Ir6CoGa5 (space group Immm), neutral Ir vacancy (8-fold site), 24-atom cell, from the pure elements by r2SCAN meta-GGA (remark: doubtful: it includes the strain energy of another functional's geometry) => ΔE_f 0.56 eV
Zn3GaAlN4 (space group Cc), neutral N vacancy (site 1 of 4), 36-atom cell, from the pure elements by DFT (PBEsol) => ΔE_f 2.51 eV
ZrTa₂Nb₃ (space group P4/mmm, tetragonal), point defect Nᵢ⁰, 24 atoms per supercell, pure elements as reference by r2SCAN+SOC (remark: doubtful: it includes the strain energy of another functional's geometry) => ΔE_f -3.68 eV
Ta₄FeP (space group P4/mcc, tetragonal), point defect Fe(Ta)⁰, 24 atoms per supercell, pure elements as reference by r2SCAN+rVV10 => ΔE_f 1.21 eV
Mg₂GaBiO₆ (space group R3, rhombohedral), point defect V(Bi)⁰, 40 atoms per supercell, pure elements as reference by HSE06 hybrid DFT (remark: doubtful: it includes the strain energy of another functional's geometry) => ΔE_f 9.55 eV
Zr2TiSiO8 (space group Cmm2), neutral Zr vacancy (site 2 of 2), 48-atom cell, from the pure elements by r2SCAN meta-GGA => ΔE_f 15.59 eV
MgGeNb₂O₈ (space group Cm, monoclinic), point defect Mgᵢ⁰, 36 atoms per supercell, pure elements as reference by HSE06 hybrid DFT => ΔE_f -0.12 eV
Pt5Se8Te2 (space group P-3m1), neutral Se vacancy (site 4 of 4), 45-atom cell, from the pure elements by PET-OMAD-S (machine-learned potential) (remark: doubtful: it includes the strain energy of another functional's geometry) => ΔE_f 1.98 eV